Computed values

HISS gives Al2InB2As5 (Cm, No. 8) a CBM effective mass of 0.32 mₑ. HISS gives HgCd2Mg2S5 (Cm, No. 8) a CBM effective mass of 0.23 mₑ. r²SCAN gives Al2GaInBSb5 (Cm, No. 8) (remark: doubtful: the gap is so narrow that the bands may be inverted) a CBM effective mass of 0.08 mₑ. GGA-PBEsol gives Rb3CsTe2Cl8Br4 (P-4m2, No. 115) a CBM effective mass of 0.49 mₑ. vdW-DF2 gives PbSr3Te4 (P4/mmm, No. 123) a CBM effective mass of 0.17 mₑ. HSE06+D3(BJ) gives a nanosheet of Mo2W3S5Se5 (Cm, No. 8) (2 ML) a CBM effective mass of 0.37 mₑ. rev-vdW-DF2 gives TaCl3Br (C2/m, No. 12) a CBM effective mass of 1.89 mₑ. TASK gives Zr4S7Se (Cm, No. 8) (remark: doubtful) a CBM effective mass of 0.68 mₑ. r²SCAN+D3(BJ) gives a nanosheet of La2SeF2Cl2 (R-3m, No. 166) (thickness 1 layer) a CBM effective mass of 0.86 mₑ. SOGGA11 gives SnZn2Se2S2 (P2, No. 3) a CBM effective mass of 0.26 mₑ. rev-vdW-DF2 predicts that LuInI6 (C2) has a CBM effective mass of 1.16 mₑ. r²SCAN+D3(BJ) gives KSnFI2 (P21/m) (remark: doubtful) a CBM effective mass of 0.81 mₑ. HSE predicts that SnAg4Mg2GeSe8 (C2, No. 5) has a CBM effective mass of 0.15 mₑ. PBEsol+D3(BJ) predicts that Ga5Al3C6 (Pm, No. 6) has a CBM effective mass of 0.24 mₑ. r²SCAN predicts that KCrSeTe (R3m) has a CBM effective mass of 0.40 mₑ. AK13 gives Ru2SbAsS2 (P21, No. 4) (remark: doubtful) a CBM effective mass of 1.77 mₑ. rVV10 predicts that Al2GaTe3 (C2/m, No. 12) has a CBM effective mass of 0.18 mₑ. rev-vdW-DF2 predicts that Al3In2GaSe6 (Cm) (remark: doubtful) has a CBM effective mass of 0.14 mₑ. mBJ predicts that Cs4TeSe5 (Cm, No. 8) has a CBM effective mass of 0.61 mₑ. r²SCAN+D4 gives a sheet of InGaSe2 (Pmma) (1 layer) a CBM effective mass of 0.18 mₑ. SCAN+rVV10 predicts that SrSbO2Cl (P21/m, No. 11) has a CBM effective mass of 0.95 mₑ. LDA predicts that AlGa4P3As2 (R3m, No. 160) has a CBM effective mass of 0.08 mₑ. rVV10 gives a nanosheet of AsSeCl (C2/m, No. 12) (2 ML) a CBM effective mass of 0.25 mₑ. TASK gives LuScCl4Br2 (C2) (remark: doubtful) a CBM effective mass of 2.87 mₑ. HISS predicts that KInO2 (P63/mmc) has a CBM effective mass of 0.34 mₑ. GGA-PBEsol gives YNa2KBr3Cl3 (P1, No. 1) (remark: doubtful) a CBM effective mass of 3.74 mₑ. r²SCAN predicts that Ga4Cu2P2SeS3 (C2, No. 5) has a CBM effective mass of 0.16 mₑ. MS-B86bl gives Hg2CdS3 (Imm2, No. 44) (remark: doubtful: the gap is so narrow that the bands may be inverted) a CBM effective mass of 0.03 mₑ. GGA-PBEsol gives Li2Na2KRb3Te4 (Fmm2, No. 42) a CBM effective mass of 0.22 mₑ. r²SCAN predicts that Ga2In2B4AsP7 (P1, No. 1) (remark: doubtful) has a CBM effective mass of 0.38 mₑ. rev-vdW-DF2 predicts that TeSe3O8 (Pm) (remark: doubtful) has a CBM effective mass of 1.94 mₑ. TASK predicts that SnNa2GeF4Br2 (Pm, No. 6) (remark: doubtful) has a CBM effective mass of 1.18 mₑ.